Calculated properties

The band of the bend of CH bonded to two C and Hf (mixed with the bend of OH bonded to two Hf; the 6th highest in wavenumber of 6 such; 7 modes per cell) at the reacting site after the step O-H* + HfCp2Cl2 → O-Hf(C5H5)2Cl* + HCl on hydroxylated monoclinic HfO2(-111) with terminal and bridging OH densities of 2.3 and 2.3 nm⁻² respectively (cell area 1.3 nm²) was studied in DFT-PBEsol (remark: not checked against measurements; the product may have lower forms), where its integrated IR absorption intensity per cell, polarised along the surface normal equals 92 km/mol.

Within r2SCAN+rVV10, the band of the antisymmetric C-H stretch of CH3 bonded to C (mixed with the antisymmetric C-H stretch of CH2 bonded to C and Zn; the lower in wavenumber of 2 such; 3 modes per cell) at the reacting site after the step ZnEt2 → ZnEt* + Et* on Ru(0001), with a quarter layer of O in hcp hollows (2×2) (cell area 1.0 nm²) (remark: not checked against measurements; the product may have lower forms) is found to have an integrated IR absorption intensity per cell, polarised along the surface normal of 21 km/mol.

The band of the rock of CH3 bonded to N (the 2nd highest in wavenumber of 3 such; 4 modes per cell) at the reacting site after the step Hf(NMe2)4 → Hf(NMe2)3* + NMe2* on bare Ge(100), with buckled dimers (p(2×2)) (1.3 nm² cell) was studied in rev-vdW-DF2 (remark: not checked against measurements; the product may have lower forms), where its integrated IR absorption intensity per cell, polarised along the surface normal equals 8.1 km/mol.

The band of the bend of OH bonded to Si (mixed with the symmetric Si-O stretch of OH bonded to Si; the lower in wavenumber of 2 such; one mode per cell) at the reacting site after the step O-H* + HfCl4 → O-HfCl3* + HCl on hydroxylated α-quartz SiO2(0001) with 9.7 geminal Si–OH per nm² (cell area 1.4 nm²) was studied in DFT-PBEsol (remark: not checked against measurements; the product may have lower forms; less sure, as it couples to atoms that were held), where its integrated IR absorption intensity per cell, polarised along the surface normal equals 60 km/mol.

Within rev-vdW-DF2, the band of the Ga-O stretch of OH bonded to Ga (one mode per cell) at the reacting site before the step O-H* + O-SiH2(NHtBu)* → (O)2SiH2* + tBuNH2 (earlier: SiH2(NHtBu)2 binds at O-H and loses NHtBu as tBuNH2) on amorphous InGaZnO4 with a surface OH density of 6.9 nm⁻² (cell area 1.2 nm²) (remark: not checked against measurements; one small patch, and a learned potential made the glass) is found to have an integrated IR absorption intensity per cell, polarised along the surface normal of 7.6 km/mol.

The band of the rock of CH3 bonded to N (2 modes per cell) at the reacting site after the step NMe2* → NMe* + CH3* (earlier: NMe2 is adsorbed alone) on clean (110) surface of molybdenum (cell area 1.1 nm²) was studied in r2SCAN+rVV10 (remark: not checked against measurements; the product may have lower forms), where its integrated IR absorption intensity per cell, polarised along the surface normal equals 0.0 km/mol.

The band of the symmetric Ge-Cl stretch of Cl bonded to Ge (mixed with the Ge-Si stretch of Si bonded to Ge and three Si; motion of the slab's own bonds; one mode per cell) at the reacting site after the step GeCl4(g) → GeCl3* + Cl* (at two bonded surface atoms (bare Si and bare Si)) on Si(110) covered with hydrogen except at the reacting site (cell area 1.3 nm²) was studied in DFT-PBEsol (remark: not checked against measurements; the product may have lower forms; less sure, as it couples to atoms that were held), where its integrated IR absorption intensity per cell, polarised along the surface normal equals 7.3 km/mol.

The band of the rock of CH3 bonded to N (the 2nd highest in wavenumber of 3 such; one mode per cell) at the reacting site before the step NMe2* + H* → HNMe2 (earlier: HNMe2 dissociates at a bond to H) on bare Ir(111) (1.0 nm² cell) was studied in DFT-PBEsol (remark: not checked against measurements), where its integrated IR absorption intensity per cell, polarised along the surface normal equals 0.0 km/mol.

Within r2SCAN+rVV10, the band of the Si-O stretch of OH bonded to Si (mixed with the bend of OH bonded to Si; motion of the slab's own bonds; the lower in wavenumber of 2 such; 3 modes per cell) at the reacting site before the step O-H* + MoO2Cl2 → O-MoO2Cl* + HCl on Si0.5Ge0.5(100), with OH on each dimer's Si and H on its Ge, on alternate sides of the row (1.2 nm² cell) (remark: not checked against measurements; one random arrangement of the alloy) is found to have an integrated IR absorption intensity per cell, polarised along the surface normal of 230 km/mol.

Within rev-vdW-DF2, the band of the symmetric C-H stretch of CH3 bonded to Si (3 modes per cell) at the reacting site after the step SiMe3(NMe2) → SiMe3* + NMe2* on W(110) with O occupying threefold hollows at half-monolayer coverage, (2×1) (cell area 1.1 nm²) (remark: not checked against measurements; the product may have lower forms) is found to have an integrated IR absorption intensity per cell, polarised along the surface normal of 7.5 km/mol.

Within r2SCAN+rVV10, the band of the bend of NH bonded to Ga and Hf (one mode per cell) at the reacting site after the step N-H* + HfCl4 → N-HfCl3* + HCl on GaN(10-10) with 1 ML NH2 atop surface Ga and 1 ML H atop surface N (one per site) (cell area 1.0 nm²) (remark: not checked against measurements; the product may have lower forms) is found to have an integrated IR absorption intensity per cell, polarised along the surface normal of 42 km/mol.

The band of the bend of CH bonded to two C and Ru (mixed with the bend of OH bonded to two Al; the 5th highest in wavenumber of 5 such; 6 modes per cell) at the reacting site after the step O-H* + RuCp2 → O-Ru(C5H5)* + CpH on hydroxylated α-Al2O3(0001), with 15.3 bridging OH per nm² (1.4 nm² cell) was studied in DFT-PBEsol (remark: not checked against measurements; the product may have lower forms), where its integrated IR absorption intensity per cell, polarised along the surface normal equals 88 km/mol.

The band of the symmetric Ti-Cl stretch of Cl bonded to Rh and Ti (one mode per cell) at the reacting site before the step TiCl3* → TiCl2* + Cl* (earlier: TiCl4 dissociates at its bond to Cl) on clean (111) surface of rhodium (cell area 1.0 nm²) was studied in rev-vdW-DF2 (remark: not checked against measurements), where its integrated IR absorption intensity per cell, polarised along the surface normal equals 13 km/mol.

Within rev-vdW-DF2, the band of the N-C stretch of CH3 bonded to N (mixed with the C-C stretch of CH3 bonded to C; the 3rd highest in wavenumber of 3 such; 2 modes per cell) at the reacting site after the step N-H* + Hf(NEtMe)4 → N-Hf(NEtMe)3* + HNEtMe on NH2/NH-terminated β-Si3N4(0001) (6.0 NH2 nm⁻², 6.0 NH nm⁻²) (cell area 1.5 nm²) (remark: not checked against measurements; the product may have lower forms) is found to have an integrated IR absorption intensity per cell, polarised along the surface normal of 3.1 km/mol.

The band of the symmetric Ti-F stretch of F bonded to three Ti (the higher in wavenumber of 2 such; one mode per cell) on TiN(111), with a full layer of F in the places of the next N (cell area 0.9 nm²) was studied in DFT-PBEsol (remark: not checked against measurements; an idealized termination), where its integrated IR absorption intensity per cell, polarised along the surface normal equals 110 km/mol.